r2SCAN predicts that TaTi2W4Cr (C2/m) has a density of states within about 0.4 eV of the Fermi level of 1.043 states/eV per atom.